Computed values

rhombohedral Sr3CuAg2As3 in R32, No. 155, (10-10) biaxial strain, ε = -3% by hybrid DFT (HSE06) → cell volume per atom 24 Å3/atom
orthorhombic W4Mo in Fmmm, No. 69, +0.8% axial strain in the [010] direction by hybrid DFT (HSE06) → cell volume per atom 16 Å3/atom
monoclinic Y6C3Se2S in C2/m, No. 12, 1.5 GPa by vdW-DF3-opt1 → cell volume per atom 19 Å3/atom
rhombohedral Li4AgCl5 in R-3m, No. 166 by PBEsol+D3 → cell volume per atom 17 Å3/atom
monoclinic LaYTe2F2 in P2/m, No. 10 by PET-MAD-S 1.6 (machine-learned potential) → cell volume per atom 26 Å3/atom
cubic RuRhCdSn in F-43m, No. 216 by r²SCAN+rVV10 → cell volume per atom 16 Å3/atom
orthorhombic MgCd2S2Se in Imm2, No. 44 by PBEsol+D3(BJ) → cell volume per atom 24 Å3/atom
monoclinic Mg2Zn3Se3TeS in Cm, No. 8 by DFT (r2SCAN) → cell volume per atom 25 Å3/atom
rhombohedral FrYSe2 in R-3m, No. 166, -1.6% axial strain in the [11-20] direction by DFT (r2SCAN) → cell volume per atom 33 Å3/atom
tetragonal Sr2MnO2F2 in I4/mmm, No. 139 by DFT (PBEsol) (remark: not the ground state) → cell volume per atom 14 Å3/atom
Mg3Zr2 in R-3m, +2% biaxial strain in the (0001) plane by hybrid DFT (HSE06) → cell volume per atom 24 Å3/atom
monoclinic CuBSe2 in C2/m, No. 12 by hybrid DFT (HSE06) → cell volume per atom 19 Å3/atom
rhombohedral Al4PAs2Sb in R3m, No. 160, +3% axial strain in the [0001] direction by SCAN → cell volume per atom 24 Å3/atom
rhombohedral Mg3ZnSi2O8 in R-3m, No. 166 by DFT (PBEsol) → cell volume per atom 9 Å3/atom
orthorhombic CaSn4S5 in Immm, No. 71 by PET-MAD-S 1.6 (machine-learned potential) → cell volume per atom 25 Å3/atom
tetragonal Cs2PbF2At2 in I4/mmm, No. 139, 1.5 GPa by PET-MAD-S 1.6 (machine-learned potential) → cell volume per atom 33 Å3/atom
monoclinic K3Hf2ZrTe6 in Cm, No. 8 by DFT (PBEsol) (remark: doubtful: it relaxed to a cell whose proportions differ from the given one's by over 8%) → cell volume per atom 30 Å3/atom
monoclinic HfMoSn2S8 in C2/m, No. 12, (010) biaxial strain, ε = -0.75% by DFT (PBEsol) → cell volume per atom 22 Å3/atom
orthorhombic La2PdIrAl4 in Amm2, No. 38 by HSE12+SOC → cell volume per atom 21 Å3/atom
rhombohedral Co2NiGe2 in R3m, No. 160, 8 GPa by DFT (r2SCAN) → cell volume per atom 11 Å3/atom
monoclinic LiScPt in P2_1/m, No. 11 by DFT (PBEsol) → cell volume per atom 17 Å3/atom
trigonal Zn3SSe2 in P31m, No. 157 by PET-MAD-S 1.6 (machine-learned potential) → cell volume per atom 22 Å3/atom
tetragonal AgIn3Ga2S4Se4 in P-4, No. 81 by DFT (PBEsol) → cell volume per atom 25 Å3/atom
tetragonal Ti2Bi in I4/mmm, No. 139, (100) biaxial strain, ε = +3% by DFT (r2SCAN) → cell volume per atom 21 Å3/atom